Formula, Space group, Functional, Volume [Å³ per atom]
NbRuSi, I4mm, TM, 14.3